Computed values

When MoCl5 adsorbed on a full inhibitor layer of acetic acid (bound by AcOH + OH* → C2H3O2* + H2O; 3.4 per nm²) on model native oxide of W: a-WO3, 4.1 OH nm⁻² (1.46 nm² of surface per supercell) is calculated with r2SCAN+rVV10 (remark: one patch of a glass that a learned potential made), the shortest molybdenum–oxygen distance, from the molecule to an inhibitor is 2.16 angstrom, the z(Mo, precursor) − z(top heavy atom, undisturbed layer) is 1.0 angstrom and the adsorbate net charge from Bader analysis is -0.08 e.